| Crystal | Theory | Remark | Result |
|---|---|---|---|
| Ba0.5Pb0.5Zr0.5Sn0.5O3/La0.5Y0.5Sc0.75In0.25O3 on Ba0.5Pb0.5Zr0.5Sn0.5O3(001) | a dielectric-dependent hybrid with spin–orbit coupling | - | valence band offset (Ba₀.₅Pb₀.₅Zr₀.₅Sn₀.₅O₃ relative to La₀.₅Y₀.₅Sc₀.₇₅In₀.₂₅O₃) 0.100 eV; calculated Eg(Ba₀.₅Pb₀.₅Zr₀.₅Sn₀.₅O₃) 4.588 eV; calculated Eg(La₀.₅Y₀.₅Sc₀.₇₅In₀.₂₅O₃) 6.155 eV |
| β-(AlₓGa₁₋ₓ)₂O₃ (x = 0.375)/β-Al₀.₇₅In₀.₅Ga₀.₇₅O₃ heterostructure grown on β-Ga₂O₃(−201) | a dielectric-dependent hybrid with spin–orbit coupling | this method failed a lab check: barrier for holes | valence band offset (β-Al₀.₇₅Ga₁.₂₅O₃ relative to β-Al₀.₇₅In₀.₅Ga₀.₇₅O₃) -0.403 eV |
| β-Al₀.₂₅In₀.₂₅Ga₁.₅O₃/β-Al₀.₇₅In₀.₅Ga₀.₇₅O₃ heterostructure grown on β-Al₀.₂₅In₀.₂₅Ga₁.₅O₃(−201) | a dielectric-dependent hybrid with spin–orbit coupling | this method failed a lab check: barrier for holes | valence band offset (β-Al₀.₂₅In₀.₂₅Ga₁.₅O₃ relative to β-Al₀.₇₅In₀.₅Ga₀.₇₅O₃) -0.131 eV |
| LaScO₃/LaInO₃ heterostructure grown on LaScO₃(001) | a dielectric-dependent hybrid with spin–orbit coupling | - | valence band offset (LaScO₃ relative to LaInO₃) -0.193 eV; calculated Eg(LaScO₃) 6.168 eV; calculated Eg(LaInO₃) 4.882 eV |
| CdS0.8125Te0.1875/AlAs0.625Sb0.375 on InP(110) | HSE06 with spin–orbit coupling | - | valence band offset (CdS₀.₈₁₂₅Te₀.₁₈₇₅ relative to AlAs₀.₆₂₅Sb₀.₃₇₅) -0.877 eV; calculated Eg(CdS₀.₈₁₂₅Te₀.₁₈₇₅) 1.502 eV; calculated Eg(AlAs₀.₆₂₅Sb₀.₃₇₅) 1.568 eV |
| LaAlO3/NaNbO3 on NaNbO3(001) | a dielectric-dependent hybrid with spin–orbit coupling | - | valence band offset (LaAlO₃ relative to NaNbO₃) 0.203 eV; calculated Eg(LaAlO₃) 5.391 eV; calculated Eg(NaNbO₃) 3.531 eV |
| Sr₀.₅Pb₀.₅Zr₀.₇₅Ti₀.₂₅O₃/KₓAg₁₋ₓTaO₃ (x = 0.5) heterostructure grown on KTaO₃(001) | a dielectric-dependent hybrid with spin–orbit coupling | - | valence band offset (Sr₀.₅Pb₀.₅Zr₀.₇₅Ti₀.₂₅O₃ relative to K₀.₅Ag₀.₅TaO₃) 0.796 eV; calculated Eg(Sr₀.₅Pb₀.₅Zr₀.₇₅Ti₀.₂₅O₃) 3.562 eV; calculated Eg(K₀.₅Ag₀.₅TaO₃) 3.576 eV |
| Sr₀.₅Ca₀.₅Hf₀.₅Sn₀.₅O₃/CaSnO₃ heterostructure grown on Sr₀.₅Ca₀.₅Hf₀.₅Sn₀.₅O₃(001) | a dielectric-dependent hybrid with spin–orbit coupling | - | valence band offset (Sr₀.₅Ca₀.₅Hf₀.₅Sn₀.₅O₃ relative to CaSnO₃) 0.020 eV; calculated Eg(Sr₀.₅Ca₀.₅Hf₀.₅Sn₀.₅O₃) 6.787 eV; calculated Eg(CaSnO₃) 4.690 eV |
| LaAlₓY₁₋ₓO₃ (x = 0.5)/KNbO₃ heterostructure grown on KNbO₃(001) | a dielectric-dependent hybrid with spin–orbit coupling | - | valence band offset (LaAl₀.₅Y₀.₅O₃ relative to KNbO₃) -0.163 eV; calculated Eg(LaAl₀.₅Y₀.₅O₃) 6.745 eV; calculated Eg(KNbO₃) 2.889 eV |
| In₀.₀₆₂₅Al₀.₄₃₇₅Ga₀.₅N/GaN heterostructure grown on GaN(0001) | HSE06 with spin–orbit coupling | this method failed a lab check: barrier for holes | valence band offset (In₀.₀₆₂₅Al₀.₄₃₇₅Ga₀.₅N relative to GaN) -0.286 eV |
| Ge/ZnₓCd₁₋ₓS (x = 0.6875) heterostructure grown on Ge(110) | HSE06 with spin–orbit coupling | - | valence band offset (Ge relative to Zn₀.₆₈₇₅Cd₀.₃₁₂₅S) 1.993 eV; calculated Eg(Ge) 0.716 eV; calculated Eg(Zn₀.₆₈₇₅Cd₀.₃₁₂₅S) 2.575 eV |
| In0.8125Ga0.1875Sb/CdTe on InSb(110) | HSE06 with spin–orbit coupling | a layer has next to no gap | valence band offset (In₀.₈₁₂₅Ga₀.₁₈₇₅Sb relative to CdTe) 0.747 eV; calculated Eg(In₀.₈₁₂₅Ga₀.₁₈₇₅Sb) -0.073 eV; calculated Eg(CdTe) 1.267 eV |
| Al0.9375Ga0.0625N/Al0.1875Ga0.8125N on GaN(0001) | HSE06 with spin–orbit coupling | this method failed a lab check: barrier for holes | valence band offset (Al₀.₉₃₇₅Ga₀.₀₆₂₅N relative to Al₀.₁₈₇₅Ga₀.₈₁₂₅N) -0.344 eV |
| β-(AlₓGa₁₋ₓ)₂O₃ (x = 0.375)/β-(AlₓGa₁₋ₓ)₂O₃ (x = 0.125) heterostructure grown on β-Al₀.₇₅Ga₁.₂₅O₃(001) | a dielectric-dependent hybrid with spin–orbit coupling | this method failed a lab check: barrier for holes | valence band offset (β-Al₀.₇₅Ga₁.₂₅O₃ relative to β-Al₀.₂₅Ga₁.₇₅O₃) -0.058 eV |
| Al0.4375Ga0.5625As0.6875P0.3125/Ge on GaAs(110) | HSE06 with spin–orbit coupling | - | valence band offset (Al₀.₄₃₇₅Ga₀.₅₆₂₅As₀.₆₈₇₅P₀.₃₁₂₅ relative to Ge) -0.983 eV; calculated Eg(Al₀.₄₃₇₅Ga₀.₅₆₂₅As₀.₆₈₇₅P₀.₃₁₂₅) 1.959 eV; calculated Eg(Ge) 0.711 eV |
| La₀.₅Y₀.₅Al₀.₇₅Sc₀.₂₅O₃/PbTiO₃ heterostructure grown on SrTiO₃(001) | a dielectric-dependent hybrid with spin–orbit coupling | - | valence band offset (La₀.₅Y₀.₅Al₀.₇₅Sc₀.₂₅O₃ relative to PbTiO₃) -1.333 eV; calculated Eg(La₀.₅Y₀.₅Al₀.₇₅Sc₀.₂₅O₃) 6.891 eV; calculated Eg(PbTiO₃) 2.410 eV |
| BaₓCa₁₋ₓZrO₃ (x = 0.5)/SrZrₓTi₁₋ₓO₃ (x = 0.25) heterostructure grown on NdScO₃(001) | a dielectric-dependent hybrid with spin–orbit coupling | - | valence band offset (Ba₀.₅Ca₀.₅ZrO₃ relative to SrZr₀.₂₅Ti₀.₇₅O₃) -0.597 eV; calculated Eg(Ba₀.₅Ca₀.₅ZrO₃) 5.509 eV; calculated Eg(SrZr₀.₂₅Ti₀.₇₅O₃) 3.669 eV |
| LaScO3/BaZr0.75Ti0.25O3 on BaZr0.75Ti0.25O3(001) | a dielectric-dependent hybrid with spin–orbit coupling | - | valence band offset (LaScO₃ relative to BaZr₀.₇₅Ti₀.₂₅O₃) 0.091 eV; calculated Eg(LaScO₃) 5.994 eV; calculated Eg(BaZr₀.₇₅Ti₀.₂₅O₃) 4.255 eV |
| β-Al1.5In0.25Ga0.25O3/β-Al0.75Ga1.25O3 on β-Ga2O3(010) | a dielectric-dependent hybrid with spin–orbit coupling | this method failed a lab check: barrier for holes | valence band offset (β-Al₁.₅In₀.₂₅Ga₀.₂₅O₃ relative to β-Al₀.₇₅Ga₁.₂₅O₃) -0.197 eV |
| LaₓBi₁₋ₓScO₃ (x = 0.5)/KₓNa₁₋ₓNbO₃ (x = 0.5) heterostructure grown on KTaO₃(001) | a dielectric-dependent hybrid with spin–orbit coupling | - | valence band offset (La₀.₅Bi₀.₅ScO₃ relative to K₀.₅Na₀.₅NbO₃) 0.803 eV; calculated Eg(La₀.₅Bi₀.₅ScO₃) 3.815 eV; calculated Eg(K₀.₅Na₀.₅NbO₃) 2.963 eV |
| β-(AlₓGa₁₋ₓ)₂O₃ (x = 0.375)/β-(AlₓIn₁₋ₓ)₂O₃ (x = 0.75) heterostructure grown on β-Al₀.₇₅Ga₁.₂₅O₃(001) | a dielectric-dependent hybrid with spin–orbit coupling | this method failed a lab check: barrier for holes | valence band offset (β-Al₀.₇₅Ga₁.₂₅O₃ relative to β-Al₁.₅In₀.₅O₃) 0.101 eV |
| K₀.₅Ag₀.₅Ta₀.₂₅Nb₀.₇₅O₃/KTaₓNb₁₋ₓO₃ (x = 0.75) heterostructure grown on NaTaO₃(001) | a dielectric-dependent hybrid with spin–orbit coupling | - | valence band offset (K₀.₅Ag₀.₅Ta₀.₂₅Nb₀.₇₅O₃ relative to KTa₀.₇₅Nb₀.₂₅O₃) 0.711 eV; calculated Eg(K₀.₅Ag₀.₅Ta₀.₂₅Nb₀.₇₅O₃) 2.638 eV; calculated Eg(KTa₀.₇₅Nb₀.₂₅O₃) 3.581 eV |
| Sr0.5Pb0.5Hf0.25Ti0.75O3/CaHfO3 on CaHfO3(001) | a dielectric-dependent hybrid with spin–orbit coupling | - | valence band offset (Sr₀.₅Pb₀.₅Hf₀.₂₅Ti₀.₇₅O₃ relative to CaHfO₃) 1.365 eV; calculated Eg(Sr₀.₅Pb₀.₅Hf₀.₂₅Ti₀.₇₅O₃) 2.668 eV; calculated Eg(CaHfO₃) 6.698 eV |
| SrₓPb₁₋ₓSnO₃ (x = 0.5)/LaAlₓSc₁₋ₓO₃ (x = 0.5) heterostructure grown on GdScO₃(001) | a dielectric-dependent hybrid with spin–orbit coupling | - | valence band offset (Sr₀.₅Pb₀.₅SnO₃ relative to LaAl₀.₅Sc₀.₅O₃) 0.419 eV; calculated Eg(Sr₀.₅Pb₀.₅SnO₃) 3.392 eV; calculated Eg(LaAl₀.₅Sc₀.₅O₃) 6.295 eV |